First-principles data

Formula, Case, Theory, Remark, "⟨ICOHP⟩ of intact Mo–Mo back bonds, before modification, surface Mo sites taking up 2 added N [eV]", "Bond-averaged ICOHP for intact back bonds from surface Mo with 2 added N to neighboring Mo, after modification [eV]"
"N-adsorbed Mo(100) (θ = 5.1 N/nm², initially adsorbate-free surface)", 0.79 nm² cell, r2SCAN+rVV10, from a provisional projection; r2SCAN+rVV10's magnetism here may be an artefact, -2.18, -1.53